{"compound": "trigonal Pd2Al3", "space_group": "No. 164", "system": "D5₁₃ structure, uniaxial tension along [2-1-10], all other stress components relaxed", "method": "r2SCAN meta-GGA", "lateral strain in the [01-10] direction at 1% elongation [%]": -0.3, "lateral strain in the [01-10] direction at 2.5% elongation [%]": -0.7, "lateral strain in the [01-10] direction at 5% elongation [%]": -1.3, "lateral strain in the [01-10] direction at 7.5% elongation [%]": -1.9, "lateral strain in the [01-10] direction at 10% elongation [%]": -2.4, "lateral strain in the [01-10] direction at 12.5% elongation [%]": -2.8}
{"compound": "α-alumina", "space_group": "No. 167", "system": "Mo interstitial, spin state with total moment 2 μB for defect charge +2 and 1 μB for defect charge +1", "method": "HISS", "remark": "such values missed their lab check", "photon energy of vertical emission on electron capture at charge +2, if radiative [eV]": 2.43, "vertical excitation energy from the defect level to the CBM, initial charge state +1 [eV]": 4.77, "E_em^vert (h⁺ capture, initial q = +1) [eV]": 4.67, "vertical optical transition energy for hole ionization at q = +2 [eV]": 7.02}
{"compound": "cluster of 6 Fe atoms on the clean rutile TiO2(110) surface", "system": "lowest-lying isomer found, unreacted with the support", "method": "r2SCAN+rVV10", "remark": "this method missed its lab check; depends on the slab's thickness", "energy gain per atom on clustering of isolated adatoms (positive if clustering is favorable) [eV]": 0.59, "E_(N−1) + E_1 − E_N (adsorbed clusters and isolated adatom) [eV]": 0.59, "ΔE per atom relative to bulk metal [eV]": 1.47, "average binding energy per atom of the supported cluster, free-atom reference (positive = bound) [eV]": 3.42, "energy required to break up into separate 4- and 2-atom clusters on the surface [eV]": 0.98, "energy required to break up into separate 3- and 3-atom clusters on the surface [eV]": 1.18}
{"compound": "the reaction HfH(cyclo[CCHCHCHCH])Cl* → HfHCl* + cyclo[CCHCHCHCH]* on Hf/N-terminated HfN(100)", "method": "harmonic transition-state theory on RPBE//rev-vdW-DF2", "remark": "DFT didn't follow the whole path", "log10 of the forward rate constant in s⁻¹ at 200 °C": -12.8, "log10 of the forward rate constant in s⁻¹ at 300 °C": -8.3, "log10 of the forward rate constant in s⁻¹ at 400 °C": -5.2, "log10 of the site-normalized backward rate constant in s⁻¹ at unit coverages, 300 °C": 6.3}
{"compound": "amorphous indium-zinc oxide (1:3 In:Zn)", "system": "O atom (bonded to 1 In and 3 Zn; 3.01 Å from the defect) at an O vacancy (charge +2; the missing O was bonded to 2 In and 1 Zn; nearest metals In at 2.4 Å, In at 2.4 Å, Zn at 2.7 Å, Zn at 3.0 Å and Zn at 3.4 Å)", "method": "r2SCAN meta-GGA", "remark": "not checked against measurements; a learned potential made the glass; without the cell's charged background, about 0.2 eV higher per unit of positive charge; with the core hole its sign may differ", "initial-state O 1s binding energy relative to the average for oxygen in the defect-free film [eV]": 0.20, "initial-state ΔBE(O 1s) vs. the same atom without the defect [eV]": -0.01}
{"compound": "six-coordinated surface site of ScF3(100)", "system": "ligand transfer F* + HCl → Cl* + HF, which hands Cl to a top Sc atom (originally bonded to 6 F), in-plane supercell area: 1.62 nm2", "method": "transition-state theory on rev-vdW-DF2//r2SCAN+rVV10", "remark": "r2SCAN+rVV10 missed its lab check on barriers; a barrierless path may exist; a higher saddle may lie on the way; a lower path may exist; the products lie above the transition state", "log10 of the reaction rate per free site (s⁻¹) from the gas at 1 Torr and 150 °C": 4.0, "log10 of the reaction rate per free site (s⁻¹) from the gas at 1 Torr and 250 °C": 3.6, "log10 of the reaction rate per free site (s⁻¹) from the gas at 1 Torr and 350 °C": 3.3}
{"compound": "fourth transition state in the aqueous cleavage of the Si-Si bond of SiH2(NH2)-SiH3 (a cluster model of silicon-rich nitride) by HF", "system": "3 further explicit waters, etchant at 1 mol/L, associative path; at this point: 2 H transfers", "method": "B3LYP-D4/C-PCM", "r(Si–Si_leaving) [Å]": 4.176, "magnitude of the imaginary vibrational frequency [1/cm]": 927}
{"compound": "amorphous indium-zinc oxide (1:5 In:Zn)", "system": "Zn atom (neighbours O at 1.95, 1.96 and 2.03 Å; H at 1.68 Å; nearest metal Zn at 2.98 Å; 1.68 Å from the defect) at an O vacancy holding one H (charge +1; as H on metal; the missing O was bonded to 2 In and 2 Zn; nearest metals Zn at 1.9 Å, In at 2.2 Å, In at 2.4 Å, Zn at 2.7 Å and Zn at 3.6 Å)", "method": "HSE06 ΔSCF on r2SCAN geometries", "remark": "not checked against measurements; a learned potential made the glass; without the cell's charged background, about 0.2 eV higher per unit of positive charge", "XPS chemical shift ΔE_b of the Zn 2p level relative to its mean in the defect-free film [eV]": 0.10}